Relaxed structures from a DFT study of Sb on As's site at the Ga core of the Lomer edge dislocation in GaAs (F-43m)

They can include metastable forms and reference structures, such as a clean host or a free molecule. Learned potentials proposed many of the starting structures, and made any amorphous part.

The defect in the dipole's cell (As279Ga280Sb), relaxed in r2SCAN:
560
Lattice="19.9079 -20.1493 -2.0116 19.9108 20.1493 1.9971 0 0 16.0337" pbc="T T T"
Ga 19.939 -18.005 -0.007
As 22.027 -16.565 -0.008
As 18.066 -16.512 -0.007
Ga 24.431 -12.284 -0.009
Ga 20.439 -12.25 -0.008
Ga 16.545 -12.141 -0.006
Ga 12.631 -11.978 -0.005
As 26.51 -10.882 -0.01
As 18.531 -10.754 -0.007
As 22.453 -10.813 -0.009
As 10.615 -10.674 -0.004
As 14.638 -10.678 -0.006
Ga 8.633 -6.676 -0.003
Ga 12.598 -6.676 -0.005
Ga 16.499 -6.564 -0.006
Ga 20.369 -6.477 -0.008
Ga 24.378 -6.467 -0.01
Ga 28.469 -6.377 -0.011
Ga 32.582 -6.377 -0.012
As 10.615 -5.364 -0.004
As 6.728 -5.224 -0.003
As 14.504 -5.225 -0.005
As 18.358 -5.04 -0.008
As 22.319 -5.028 -0.009
As 26.357 -4.974 -0.01
As 34.694 -4.975 -0.012
As 30.525 -4.853 -0.011
Ga 9.397 -1.235 -0.003
Ga 11.837 -1.236 -0.003
Ga 5.532 -0.84 -0.013
Ga 15.699 -0.839 -0.018
Ga 1.533 -0.745 -0.001
Ga 19.699 -0.745 -0.008
Ga 23.731 -0.699 -0.009
Ga 37.32 -0.699 -0.014
Ga 27.82 -0.621 -0.01
Ga 33.232 -0.62 -0.012
As 19.548 -19.406 1.998
Ga 18.289 -15.096 1.997
Ga 22.254 -15.142 1.996
As 20.326 -13.672 1.997
As 24.343 -13.737 1.996
As 16.475 -13.519 1.998
Ga 18.53 -9.36 1.998
Ga 22.455 -9.367 1.995
Ga 26.499 -9.391 1.994
Ga 30.525 -9.399 1.995
Ga 10.616 -9.332 2
Ga 14.627 -9.333 1.998
As 8.606 -8.018 2.001
As 12.624 -8.017 1.999
As 16.578 -7.933 1.998
As 20.471 -7.9 1.996
As 24.463 -7.927 1.994
As 28.511 -7.873 1.994
Ga 10.616 -4.031 2
Ga 6.844 -3.863 2
Ga 14.389 -3.863 1.999
Ga 18.164 -3.628 1.997
Ga 22.132 -3.596 1.996
Ga 26.222 -3.519 1.994
Ga 34.83 -3.519 1.992
Ga 30.526 -3.359 1.993
As 8.793 -2.512 2
As 12.44 -2.514 2
As 5.113 -2.22 2.003
As 16.118 -2.22 1.998
As 20.052 -2.15 1.997
As 24.061 -2.118 1.995
As 36.99 -2.118 1.991
As 28.224 -2.023 1.994
As 32.827 -2.023 1.992
Ga 8.068 1.844 2.002
Ga 13.164 1.844 1.999
Ga 4.028 2.096 2.004
Ga 17.204 2.096 1.997
Ga 21.202 2.144 1.996
Ga 25.133 2.205 1.996
Ga 35.919 2.206 1.99
Ga 28.793 2.682 1.994
Ga 32.258 2.681 1.992
Sb 10.616 3.039 2.001
As 6.201 3.466 2.002
As 15.031 3.466 1.999
As 19.114 3.585 1.997
As 23.075 3.637 1.997
As 26.772 3.933 1.994
As 34.28 3.933 1.992
As 30.526 4.278 1.993
Ga 8.602 7.723 2.001
Ga 12.632 7.722 2
Ga 16.711 7.865 1.999
Ga 20.703 7.9 1.997
Ga 24.597 8.007 1.995
Ga 28.511 8.171 1.994
As 10.617 9.247 2
As 14.631 9.267 1.999
As 18.689 9.336 1.998
As 22.61 9.396 1.995
As 26.503 9.47 1.995
Ga 24.644 13.586 1.994
Ga 16.766 13.682 1.999
Ga 20.773 13.672 1.997
As 18.823 15.122 1.998
As 22.784 15.109 1.996
Ga 19.947 -18.004 4.001
As 22.04 -16.566 4
As 18.072 -16.512 4.001
Ga 24.429 -12.282 4
Ga 20.439 -12.249 4.001
Ga 16.544 -12.141 4.002
Ga 12.631 -11.978 4.003
As 26.504 -10.874 4.003
As 18.531 -10.754 4.002
As 22.452 -10.812 4
As 10.615 -10.674 4.004
As 14.638 -10.678 4.003
Ga 8.633 -6.676 4.005
Ga 12.598 -6.675 4.003
Ga 16.499 -6.564 4.002
Ga 20.369 -6.477 4
Ga 24.378 -6.467 3.999
Ga 28.469 -6.376 3.998
Ga 32.582 -6.376 3.997
As 10.615 -5.363 4.004
As 6.728 -5.224 4.005
As 14.504 -5.225 4.003
As 18.358 -5.04 4.001
As 22.319 -5.027 4
As 26.357 -4.974 3.998
As 34.694 -4.974 3.996
As 30.525 -4.853 3.997
Ga 9.397 -1.235 4.003
Ga 11.837 -1.236 4.003
Ga 5.532 -0.839 4.018
Ga 15.699 -0.839 4.013
Ga 1.533 -0.745 4.008
Ga 19.699 -0.745 4.001
Ga 23.731 -0.699 4
Ga 37.32 -0.699 3.995
Ga 27.82 -0.62 3.998
Ga 33.232 -0.62 3.996
As 7.711 0.5 4.026
As 13.52 0.501 4.022
As 3.665 0.689 4.009
As 17.566 0.69 4.002
As 21.592 0.743 4.001
As 25.625 0.817 4
As 35.427 0.818 3.995
As 29.282 1.344 3.998
As 31.769 1.344 3.997
Ga 6.397 4.907 4.01
Ga 14.837 4.907 4.006
Ga 18.888 5.007 4.002
Ga 22.852 5.053 4.001
Ga 26.68 5.306 3.998
Ga 34.372 5.306 3.996
Ga 30.526 5.578 3.997
As 8.569 6.233 4.021
As 12.664 6.233 4.019
As 16.798 6.412 4.003
As 20.815 6.477 4.002
As 24.666 6.631 3.999
As 28.516 6.837 3.998
As 32.536 6.837 3.996
Ga 14.643 10.758 4.004
Ga 18.688 10.782 4.002
Ga 22.612 10.79 4
Ga 26.515 10.816 3.999
As 16.679 12.221 4.003
As 20.67 12.249 4.001
As 24.564 12.217 3.999
As 12.631 12.276 4.004
Ga 22.978 16.521 4.001
Ga 19.011 16.553 4.002
As 21.09 17.999 4.001
Ga 10.617 4.695 4.093
As 19.553 -19.405 6.006
Ga 18.291 -15.096 6.005
Ga 22.257 -15.142 6.005
As 20.328 -13.673 6.005
As 24.345 -13.737 6.004
As 16.476 -13.519 6.007
Ga 18.53 -9.36 6.006
Ga 22.454 -9.366 6.004
Ga 26.496 -9.386 6.006
Ga 30.525 -9.398 6.003
Ga 10.616 -9.332 6.008
Ga 14.627 -9.333 6.007
As 8.606 -8.017 6.01
As 12.624 -8.017 6.007
As 16.578 -7.933 6.006
As 20.471 -7.9 6.005
As 24.461 -7.925 6.004
As 28.511 -7.872 6.003
Ga 10.616 -4.033 6.01
Ga 6.846 -3.864 6.009
Ga 14.388 -3.865 6.007
Ga 18.167 -3.632 6.008
Ga 22.132 -3.596 6.004
Ga 26.222 -3.518 6.002
Ga 34.83 -3.519 6.001
Ga 30.526 -3.359 6.001
As 8.794 -2.513 6.008
As 12.439 -2.516 6.008
As 5.111 -2.225 6.019
As 16.12 -2.225 6.014
As 20.052 -2.15 6.006
As 24.06 -2.118 6.004
As 36.99 -2.118 5.999
As 28.224 -2.022 6.002
As 32.827 -2.022 6.001
Ga 8.171 1.909 6.013
Ga 13.062 1.909 6.01
Ga 4.047 2.094 6.012
Ga 17.186 2.095 6.005
Ga 21.194 2.145 6.004
Ga 25.13 2.205 6.004
Ga 35.922 2.206 5.999
Ga 28.793 2.682 6.002
Ga 32.259 2.682 6.001
As 10.616 3.113 6.039
As 6.233 3.467 6.013
As 15 3.467 6.01
As 19.1 3.584 6.006
As 23.069 3.636 6.005
As 26.77 3.932 6.003
As 34.282 3.933 6
As 30.526 4.278 6.001
Ga 8.59 7.734 6.019
Ga 12.644 7.734 6.018
Ga 16.712 7.867 6.008
Ga 20.704 7.9 6.006
Ga 24.597 8.008 6.004
Ga 28.511 8.171 6.002
As 10.617 9.248 6.012
As 14.637 9.275 6.013
As 18.69 9.337 6.007
As 22.611 9.396 6.004
As 26.503 9.47 6.003
Ga 24.644 13.586 6.003
Ga 16.765 13.682 6.007
Ga 20.773 13.672 6.006
As 18.823 15.122 6.006
As 22.784 15.109 6.005
Ga 19.949 -18.004 8.01
As 22.043 -16.566 8.009
As 18.073 -16.512 8.009
Ga 24.431 -12.282 8.008
Ga 20.439 -12.25 8.009
Ga 16.545 -12.142 8.011
Ga 12.631 -11.978 8.012
As 26.509 -10.88 8.007
As 18.531 -10.754 8.01
As 22.453 -10.812 8.008
As 10.615 -10.674 8.012
As 14.638 -10.679 8.011
Ga 8.633 -6.677 8.014
Ga 12.598 -6.676 8.012
Ga 16.498 -6.565 8.011
Ga 20.369 -6.478 8.01
Ga 24.376 -6.464 8.007
Ga 28.468 -6.375 8.006
Ga 32.583 -6.375 8.005
As 10.615 -5.364 8.014
As 6.729 -5.225 8.013
As 14.503 -5.226 8.011
As 18.358 -5.042 8.012
As 22.317 -5.026 8.009
As 26.356 -4.973 8.007
As 34.694 -4.973 8.005
As 30.525 -4.852 8.006
Ga 9.4 -1.238 8.012
Ga 11.834 -1.241 8.012
Ga 5.55 -0.826 8.017
Ga 15.681 -0.825 8.011
Ga 1.539 -0.744 8.017
Ga 19.693 -0.744 8.01
Ga 23.728 -0.699 8.008
Ga 37.323 -0.698 8.003
Ga 27.819 -0.62 8.007
Ga 33.233 -0.62 8.005
As 7.747 0.526 8.016
As 13.483 0.527 8.013
As 3.675 0.693 8.017
As 17.556 0.693 8.01
As 21.587 0.744 8.009
As 25.623 0.817 8.009
As 35.429 0.818 8.003
As 29.282 1.344 8.006
As 31.77 1.344 8.005
Ga 10.617 4.633 8.03
Ga 6.402 4.912 8.017
Ga 14.831 4.912 8.013
Ga 18.885 5.008 8.01
Ga 22.851 5.053 8.009
Ga 26.68 5.306 8.007
Ga 34.373 5.306 8.004
Ga 30.526 5.578 8.005
As 8.581 6.217 8.016
As 12.652 6.217 8.014
As 16.796 6.412 8.012
As 20.814 6.476 8.01
As 24.665 6.63 8.008
As 28.516 6.836 8.006
As 32.536 6.837 8.005
Ga 14.646 10.763 8.015
Ga 18.689 10.782 8.011
Ga 22.613 10.79 8.008
Ga 26.515 10.816 8.007
As 16.681 12.224 8.013
As 20.671 12.249 8.01
As 24.565 12.217 8.007
As 12.631 12.277 8.014
Ga 22.975 16.517 8.012
Ga 19.011 16.554 8.01
As 21.091 17.999 8.01
As 19.553 -19.405 10.014
Ga 18.291 -15.096 10.014
Ga 22.257 -15.142 10.013
As 20.328 -13.673 10.013
As 24.345 -13.736 10.011
As 16.476 -13.519 10.015
Ga 18.53 -9.361 10.014
Ga 22.455 -9.367 10.012
Ga 26.497 -9.387 10.008
Ga 30.525 -9.398 10.008
Ga 10.616 -9.333 10.016
Ga 14.627 -9.334 10.015
As 8.606 -8.019 10.018
As 12.624 -8.018 10.016
As 16.578 -7.934 10.015
As 20.472 -7.902 10.013
As 24.461 -7.925 10.01
As 28.511 -7.872 10.009
Ga 10.616 -4.031 10.017
Ga 6.847 -3.864 10.017
Ga 14.387 -3.865 10.016
Ga 18.162 -3.627 10.014
Ga 22.13 -3.596 10.013
Ga 26.221 -3.518 10.011
Ga 34.831 -3.519 10.009
Ga 30.526 -3.359 10.01
As 8.792 -2.512 10.017
As 12.441 -2.515 10.017
As 5.12 -2.217 10.02
As 16.112 -2.216 10.014
As 20.049 -2.149 10.014
As 24.059 -2.117 10.012
As 36.992 -2.117 10.008
As 28.223 -2.022 10.011
As 32.828 -2.022 10.009
Ga 8.181 1.909 10.019
Ga 13.051 1.909 10.015
Ga 4.053 2.098 10.021
Ga 17.18 2.098 10.014
Ga 21.192 2.145 10.013
Ga 25.129 2.206 10.013
Ga 35.923 2.206 10.007
Ga 28.792 2.682 10.01
Ga 32.259 2.681 10.009
As 10.616 3.105 10.017
As 6.239 3.467 10.019
As 14.993 3.467 10.016
As 19.097 3.584 10.014
As 23.068 3.636 10.013
As 26.77 3.932 10.011
As 34.282 3.933 10.009
As 30.526 4.278 10.01
Ga 8.598 7.722 10.018
Ga 12.636 7.722 10.017
Ga 16.711 7.867 10.015
Ga 20.703 7.9 10.014
Ga 24.597 8.007 10.012
Ga 28.511 8.17 10.011
As 10.617 9.245 10.017
As 14.632 9.269 10.016
As 18.689 9.336 10.015
As 22.61 9.396 10.012
As 26.503 9.47 10.011
Ga 24.645 13.585 10.011
Ga 16.768 13.685 10.016
Ga 20.773 13.671 10.015
As 18.825 15.124 10.015
As 22.784 15.107 10.016
Ga 19.947 -18.004 12.018
As 22.04 -16.566 12.017
As 18.072 -16.512 12.018
Ga 24.43 -12.283 12.015
Ga 20.439 -12.249 12.017
Ga 16.544 -12.142 12.019
Ga 12.631 -11.978 12.02
As 26.504 -10.874 12.01
As 18.531 -10.754 12.018
As 22.452 -10.812 12.016
As 10.615 -10.674 12.021
As 14.638 -10.679 12.019
Ga 8.633 -6.677 12.022
Ga 12.598 -6.676 12.019
Ga 16.498 -6.565 12.019
Ga 20.37 -6.478 12.016
Ga 24.378 -6.467 12.015
Ga 28.469 -6.376 12.014
Ga 32.583 -6.376 12.013
As 10.615 -5.364 12.02
As 6.729 -5.225 12.022
As 14.503 -5.226 12.02
As 18.358 -5.042 12.015
As 22.319 -5.027 12.017
As 26.357 -4.974 12.015
As 34.694 -4.974 12.013
As 30.525 -4.853 12.014
Ga 9.399 -1.239 12.022
Ga 11.834 -1.241 12.022
Ga 5.551 -0.825 12.023
Ga 15.68 -0.825 12.017
Ga 1.539 -0.744 12.025
Ga 19.693 -0.744 12.018
Ga 23.728 -0.698 12.017
Ga 37.323 -0.698 12.012
Ga 27.819 -0.62 12.015
Ga 33.233 -0.62 12.013
As 7.748 0.526 12.022
As 13.483 0.527 12.018
As 3.675 0.693 12.024
As 17.556 0.693 12.017
As 21.587 0.744 12.017
As 25.623 0.817 12.017
As 35.429 0.818 12.011
As 29.282 1.344 12.015
As 31.77 1.344 12.014
Ga 10.617 4.633 12.005
Ga 6.402 4.913 12.021
Ga 14.831 4.912 12.018
Ga 18.885 5.008 12.018
Ga 22.851 5.053 12.017
Ga 26.68 5.306 12.015
Ga 34.373 5.306 12.013
Ga 30.526 5.578 12.014
As 8.581 6.217 12.02
As 12.652 6.217 12.019
As 16.796 6.413 12.019
As 20.814 6.476 12.018
As 24.665 6.63 12.016
As 28.516 6.836 12.015
As 32.536 6.837 12.013
Ga 14.646 10.763 12.017
Ga 18.688 10.781 12.019
Ga 22.613 10.789 12.016
Ga 26.515 10.815 12.015
As 16.681 12.224 12.019
As 20.67 12.247 12.018
As 24.565 12.216 12.016
As 12.631 12.277 12.02
Ga 22.981 16.522 12.018
Ga 19.013 16.554 12.019
As 21.093 18.001 12.018
As 19.548 -19.406 14.022
Ga 18.289 -15.096 14.022
Ga 22.254 -15.142 14.021
As 20.326 -13.672 14.021
As 24.343 -13.737 14.02
As 16.475 -13.519 14.023
Ga 18.53 -9.36 14.023
Ga 22.454 -9.367 14.02
Ga 26.499 -9.391 14.019
Ga 30.525 -9.399 14.016
Ga 10.616 -9.332 14.025
Ga 14.627 -9.333 14.023
As 8.606 -8.018 14.026
As 12.624 -8.017 14.024
As 16.578 -7.933 14.023
As 20.471 -7.901 14.021
As 24.463 -7.927 14.02
As 28.511 -7.873 14.018
Ga 10.616 -4.034 14.025
Ga 6.846 -3.864 14.026
Ga 14.387 -3.865 14.024
Ga 18.167 -3.632 14.019
Ga 22.132 -3.596 14.021
Ga 26.222 -3.519 14.019
Ga 34.83 -3.519 14.017
Ga 30.526 -3.36 14.018
As 8.794 -2.514 14.026
As 12.439 -2.516 14.027
As 5.111 -2.225 14.02
As 16.12 -2.225 14.014
As 20.052 -2.15 14.021
As 24.06 -2.118 14.02
As 36.99 -2.118 14.016
As 28.224 -2.023 14.019
As 32.827 -2.023 14.017
Ga 8.171 1.909 14.025
Ga 13.061 1.909 14.021
Ga 4.047 2.094 14.03
Ga 17.186 2.095 14.023
Ga 21.194 2.145 14.022
Ga 25.13 2.205 14.021
Ga 35.922 2.206 14.016
Ga 28.793 2.682 14.019
Ga 32.259 2.682 14.018
As 10.616 3.113 13.996
As 6.233 3.467 14.024
As 15 3.467 14.021
As 19.1 3.584 14.022
As 23.069 3.637 14.022
As 26.77 3.933 14.019
As 34.282 3.933 14.017
As 30.526 4.278 14.018
Ga 8.59 7.734 14.017
Ga 12.644 7.734 14.016
Ga 16.712 7.866 14.023
Ga 20.704 7.9 14.022
Ga 24.597 8.007 14.02
Ga 28.511 8.17 14.019
As 10.617 9.248 14.022
As 14.637 9.275 14.02
As 18.69 9.336 14.023
As 22.611 9.396 14.02
As 26.503 9.47 14.02
Ga 24.645 13.585 14.02
Ga 16.766 13.682 14.024
Ga 20.772 13.671 14.021
As 18.824 15.122 14.023
As 22.784 15.107 14.019
Ga 10.617 4.695 15.942
As 7.711 0.5 16.012
As 13.52 0.501 16.008
As 3.666 0.689 16.032
As 17.566 0.69 16.025
As 21.592 0.743 16.025
As 25.625 0.817 16.025
As 35.427 0.818 16.02
As 29.282 1.344 16.023
As 31.769 1.344 16.022
Ga 6.397 4.907 16.028
Ga 14.837 4.907 16.025
Ga 18.888 5.007 16.027
Ga 22.852 5.053 16.026
Ga 26.68 5.306 16.024
Ga 34.372 5.306 16.021
Ga 30.526 5.578 16.022
As 8.569 6.233 16.015
As 12.664 6.233 16.014
As 16.797 6.412 16.028
As 20.815 6.477 16.026
As 24.666 6.63 16.024
As 28.516 6.837 16.023
As 32.536 6.837 16.021
Ga 14.643 10.758 16.029
Ga 18.688 10.782 16.028
Ga 22.612 10.789 16.025
Ga 26.515 10.816 16.024
As 16.679 12.221 16.028
As 20.67 12.248 16.026
As 24.564 12.216 16.024
As 12.631 12.276 16.029
Ga 22.975 16.517 16.023
Ga 19.011 16.553 16.027
As 21.091 17.999 16.026
